DFT results

Calculations on BiOS₂Sb (#129) with TASK yield a m_e* of 0.16 m0.
With r²SCAN+D3(BJ), we obtain for CsI₂K₂ORb (#107) a m_e* of 0.36 m0.
Calculations on ordered Cd₀.₂Zn₀.₈S₀.₂Se₀.₈ (#119) with r2SCAN yield a m_e* of 0.13 m0.
Calculations on ordered TeOI₃.₅Br₀.₅ (#1) with sX-LDA yield a m_e* of 0.45 m0.